Computed values

[rev-vdW-DF2] clean (2 × 1) Ge(001) surface, band of the umbrella of SiH3 bonded to Si (one mode per cell) at the reacting site after the step Si2H6(g) → Si2H5* + H* (at neighbouring atoms of two dimers in one row (bare Ge and bare Ge)), supercell cross-section 2.6 nm² (remark: the product may have lower forms): harmonic wavenumber = 821 cm-1
[r2SCAN ΔSCF on r2SCAN+rVV10 geometries] pristine molybdenum (110) substrate, surface Mo atom (bonded to H and 10 Mo; level with the adsorbate-free surface's top heavy atom; one of 4 alike) beside reacted H2Se (split into Se (on Mo) and 2 × H (on Mo)), surface coverage 0.89 nm⁻² (remark: its lab check passed, but had no case like this; other products may be lower): core-level Mo 3d5/2 binding energy (from the Fermi level, calibrated to one measured line) = 227.75 eV, core-level Mo 3d5/2 binding-energy shift (relative to the substrate's own line) = -0.15 eV, initial-state part of the Mo 3d5/2 shift (relative to the substrate's own line) = -0.06 eV, final-state (screening) part of the Mo 3d5/2 shift (relative to the substrate's own line) = -0.09 eV